Calculated properties

LiYS$_2$ (P3m1, no. 156)
functional: r2SCAN meta-GGA
volume: 22 Å³/atom

Li2PO2N (Cmc21)
functional: r2SCAN meta-GGA
electronic permittivity: 2.85
lowest optical vibration at Γ: 203 cm⁻¹
highest vibration at Γ, with the longitudinal shift: 1188 cm⁻¹
mean frequency of the polar vibrations: 466 cm⁻¹

V$_3$BN (Cmcm, no. 63)
functional: a learned potential, quasi-harmonic to first order, on a structure that the potential relaxed and DFT didn't
thermal expansion along c at 300 K by a learned potential: 6.1 10⁻⁶/K

beta-NaFeO2-type LiGaS$_2$
functional: r²SCAN's bands and phonons, by Fröhlich's formula
Fröhlich coupling α of the more strongly coupled carrier, with r2SCAN's phonons: 1.5

ScPS$_4$ (P$\bar{1}$, no. 2)
functional: r2SCAN meta-GGA
electronic permittivity by r2SCAN: 5.43

BaHgO2 (P21212)
functional: DFT (PBEsol)
electronic permittivity: 4.42
lowest optical vibration at Γ: 29 cm⁻¹
highest vibration at Γ, with the longitudinal shift: 637 cm⁻¹
total width of the hyperbolic ranges: 156 cm⁻¹

Ba$_2$ZnO$_2$Te (P4/mmm, no. 123)
functional: r2SCAN meta-GGA
volume: 22 Å³/atom

PSCl (Cc, no. 9)
functional: the Bethe-Salpeter equation (on r²SCAN's bands)
binding energy of the lowest singlet exciton by the Bethe-Salpeter equation: 0.975 eV
height of the first bright exciton above the lowest singlet: 19 meV
total oscillator strength of the first bright exciton: 0.20 per nm³
best-polarised oscillator strength of the first bright exciton: 0.6 per nm³
height of the lowest singlet exciton above the lowest triplet: 561.0 meV